{"compound": "LaIrSi-type PtBaAs", "method": "r²SCAN+rVV10", "volume-normalised absorption cross-section of a small spherical particle in water over 400–700 nm [μm²/μm³]": 14, "volume-normalised absorption cross-section of a small spherical particle in water over 700–1350 nm [μm²/μm³]": 8.1}
{"compound": "Ga5Zn3Ba2", "space_group": "P-4m2, No. 115", "method": "r2SCAN", "volume-normalised absorption cross-section of a small spherical particle in water over 400–700 nm [μm²/μm³]": 14, "volume-normalised absorption cross-section of a small spherical particle in water over 700–1350 nm [μm²/μm³]": 5.9}
{"compound": "BiRhBaSb", "space_group": "Cmcm, No. 63", "method": "r²SCAN+rVV10", "volume-normalised absorption cross-section of a small spherical particle in water over 400–700 nm [μm²/μm³]": 20, "volume-normalised absorption cross-section of a small spherical particle in water over 700–1350 nm [μm²/μm³]": 9.0}
{"compound": "Ga5ScLa4", "space_group": "P4/mmm, No. 123", "method": "r2SCAN", "volume-normalised absorption cross-section of a small spherical particle in water over 400–700 nm [μm²/μm³]": 15, "volume-normalised absorption cross-section of a small spherical particle in water over 700–1350 nm [μm²/μm³]": 4.2}
{"compound": "RhNi2Fe", "space_group": "I4/mmm, No. 139", "method": "r2SCAN", "volume-normalised absorption cross-section of a small spherical particle in water over 400–700 nm [μm²/μm³]": 9.9, "volume-normalised absorption cross-section of a small spherical particle in water over 700–1350 nm [μm²/μm³]": 3.3}
{"compound": "ZnRhNiV", "space_group": "P4mm, No. 99", "method": "r2SCAN", "volume-normalised absorption cross-section of a small spherical particle in water over 400–700 nm [μm²/μm³]": 10, "volume-normalised absorption cross-section of a small spherical particle in water over 700–1350 nm [μm²/μm³]": 4.2}
{"compound": "Pt2PdRhBa8", "space_group": "Cmmm, No. 65", "method": "r2SCAN", "volume-normalised absorption cross-section of a small spherical particle in water over 400–700 nm [μm²/μm³]": 29, "volume-normalised absorption cross-section of a small spherical particle in water over 700–1350 nm [μm²/μm³]": 7.4}
{"compound": "ZnMg5La6", "space_group": "Cmmm, No. 65", "method": "r2SCAN", "volume-normalised absorption cross-section of a small spherical particle in water over 400–700 nm [μm²/μm³]": 20, "volume-normalised absorption cross-section of a small spherical particle in water over 700–1350 nm [μm²/μm³]": 4.7}
{"compound": "Al2Cu4Zr", "space_group": "P21/m, No. 11", "method": "r2SCAN", "volume-normalised absorption cross-section of a small spherical particle in water over 400–700 nm [μm²/μm³]": 15, "volume-normalised absorption cross-section of a small spherical particle in water over 700–1350 nm [μm²/μm³]": 5.3}
{"compound": "A15 Cr3Ge", "method": "r2SCAN", "volume-normalised absorption cross-section of a small spherical particle in water over 400–700 nm [μm²/μm³]": 10, "volume-normalised absorption cross-section of a small spherical particle in water over 700–1350 nm [μm²/μm³]": 3.6}
{"compound": "Zr5CS5", "space_group": "C2/m, No. 12", "method": "r2SCAN", "volume-normalised absorption cross-section of a small spherical particle in water over 400–700 nm [μm²/μm³]": 27, "volume-normalised absorption cross-section of a small spherical particle in water over 700–1350 nm [μm²/μm³]": 4.6}
{"compound": "Pt6Sr2GeP", "space_group": "Pmmn, No. 59", "method": "r2SCAN", "volume-normalised absorption cross-section of a small spherical particle in water over 400–700 nm [μm²/μm³]": 20, "volume-normalised absorption cross-section of a small spherical particle in water over 700–1350 nm [μm²/μm³]": 7.1}
{"compound": "CaScAuSn", "space_group": "F-43m", "method": "r2SCAN", "volume-normalised absorption cross-section of a small spherical particle in water over 400–700 nm [μm²/μm³]": 17, "volume-normalised absorption cross-section of a small spherical particle in water over 700–1350 nm [μm²/μm³]": 7.4}
{"compound": "MgLa3C4", "space_group": "C2/m, No. 12", "method": "r2SCAN", "volume-normalised absorption cross-section of a small spherical particle in water over 400–700 nm [μm²/μm³]": 25, "volume-normalised absorption cross-section of a small spherical particle in water over 700–1350 nm [μm²/μm³]": 10}
{"compound": "ScCu5In7", "space_group": "Imm2", "method": "r2SCAN", "volume-normalised absorption cross-section of a small spherical particle in water over 400–700 nm [μm²/μm³]": 8.8, "volume-normalised absorption cross-section of a small spherical particle in water over 700–1350 nm [μm²/μm³]": 3.0}
{"compound": "Y4Ni3Ag", "space_group": "Pmm2", "method": "r2SCAN", "volume-normalised absorption cross-section of a small spherical particle in water over 400–700 nm [μm²/μm³]": 20, "volume-normalised absorption cross-section of a small spherical particle in water over 700–1350 nm [μm²/μm³]": 5.8}